Computed values

DFT-PBEsol run on tetragonal Ag₈Al (I4/mmm, tetragonal), under biaxial strain of -1.5% in the (110) plane finished: density of states N(E) averaged over approximately E_F ± 0.2 eV = 0.278 states/eV per atom, strain energy = 2.352 meV atom⁻¹, mean biaxial stress (tension positive) = -1.453 GPa
r2SCAN+rVV10 run on MnNi5 (Cmmm) finished: density of states N(E) averaged over approximately E_F ± 0.2 eV = 0.660 states/eV per atom, DOS spin polarization near E_F = -54.31 %, maximum local spin moment = 3.589 μ_B
DFT (r2SCAN) run on orthorhombic InTeS (Cmcm, orthorhombic), under 3 GPa pressure finished: density of states N(E) averaged over approximately E_F ± 0.2 eV = 0.194 states/eV per atom
hybrid DFT (HSE06) run on orthorhombic CaNiZn (Imma, orthorhombic) finished: density of states N(E) averaged over approximately E_F ± 0.2 eV = 0.480 states/eV per atom
revTPSS run on Ti3Sn (Pm-3n) finished: density of states N(E) averaged over approximately E_F ± 0.2 eV = 1.653 states/eV per atom
SOGGA run on rhombohedral HfGeS₂ (R3̄m, rhombohedral), lattice fixed to that of HfSnS₂ finished: density of states N(E) averaged over approximately E_F ± 0.2 eV = 0.420 states/eV per atom, mean Fermi speed = 6.857 10⁵ m/s
HISS run on cubic NiGaAl (F4̄3m, cubic) finished: density of states N(E) averaged over approximately E_F ± 0.2 eV = 0.306 states/eV per atom, mean Fermi speed = 12.87 10⁵ m/s
DFT (r2SCAN) run on Ta2VC (P63/mmc), on the lattice of Ta2AlC finished: density of states N(E) averaged over approximately E_F ± 0.2 eV = 0.528 states/eV per atom, DOS spin polarization near E_F = 29.40 %, maximum local spin moment = 1.863 μ_B